DFT results

HSE06 gives TaMo2B2 (space group P4/mbm) (r2SCAN structure) an a-axis ρ₀λ figure of merit in the constant-mean-free-path approximation of 10.8 ×10⁻¹⁶ Ω m², a resistivity–mean free path product for transport along c, constant-λ approximation of 10.3 ×10⁻¹⁶ Ω m² and a resistivity-mean free path product ρλ in the constant-λ approximation (from the orientationally averaged conductivity) of 10.6 ×10⁻¹⁶ Ω m². PBEsol gives randomly located carbon interstitial defects (C_i) in Ta (space group Im3̄m) (N_defects/N_sites = 12.0/100) a minimum interatomic distance r_min for C-C pairs of 2.82 Å, a d_min(C–Ta) of 1.96 Å and a minimum interatomic distance r_min for Ta-Ta pairs of 2.52 Å. DD-PBE0 predicts that F interstitial defect in amorphous Ga₂O₃ (fluoride site at q = -1, F–Ga bond lengths 2.00 and 2.14 Å, Fermi level at the CBM, referenced to ½F₂) (remark: a learned potential made the glass; not checked against measurements; one site in one model) has a defect formation energy, q = -1 of -4.61 eV. r2SCAN gives a self-supporting film (orientation (111), thickness 0.82 nm) of CoSi₂ (space group Fm3̄m) (8 atomic layers, symmetric Si termination, as-cut d_12 = 1.53 Å to the subsurface Si layer) a density of states at the Fermi level of 0.240 states/(eV atom).